Computed values

[DFT (LDA)] tetragonal MgTe₃Zn₂ (P4̄m2, no. 115), neutral Zn-site vacancy (site 2 of 2), pure-element reservoirs, 24-atom supercell (remark: doubtful: it includes the strain energy of another functional's geometry): ΔEf = 2.45 eV